Task: estimate the MS2 result for HgZn5S6 (space group P3m1).
Answer: mean electron effective mass 0.19 electron masses